crystal  space group  system  functional  result
ordered AgGaTe0.5S1.5  C2  -  r²SCAN  elastic stiffness C44 22.8 GPa; elastic stiffness C55 17.1 GPa; elastic stiffness C66 25.3 GPa; elastic stiffness C15 -9.6 GPa; elastic stiffness C25 0.6 GPa; elastic stiffness C35 4.7 GPa
InSbTe3  R3m  positive charge carriers (holes)  HSE06+SOC  absolute Seebeck coefficient S(T = 900 K) at doping level N = 1e+18 cm⁻³ -80 μV/K; absolute Seebeck coefficient S(T = 900 K) at doping level N = 1e+19 cm⁻³ -48 μV/K; absolute Seebeck coefficient S(T = 900 K) at doping level N = 1e+20 cm⁻³ 134 μV/K; absolute Seebeck coefficient S(T = 900 K) at doping level N = 1e+21 cm⁻³ 98 μV/K
Sr2CaP2  Cmc21  conduction electrons  r²SCAN+SOC  highest power factor normalised by the relaxation time at room temperature with a Seebeck coefficient of magnitude no less than 100 microvolts per K 3.3 ×10¹⁰ W/(m K² s); highest power factor normalised by the relaxation time at 600 K with a Seebeck coefficient of magnitude no less than 100 microvolts per K 17 ×10¹⁰ W/(m K² s)
C5H6BiCl4N  Cc  -  HSE06  optical dielectric constant 3.16; RI 1.78; birefringence magnitude 0.108; electronic zero-frequency reflectivity R(0) 0.078; electronic part of the polarisability (αel) 25.6 Å³ per formula unit